{"formula": "Ga6Se5S", "sg": "P3m1", "case": "at 6 GPa", "xc": "MACE-MPA-0+D3(BJ) (machine-learned potential)", "lowest optical phonon at the zone centre (negative if imaginary) [cm⁻¹]": 19.18}
{"formula": "Sc2As", "sg": "P-62m", "xc": "rev-vdW-DF2", "volume [Å³/atom]": 19.8}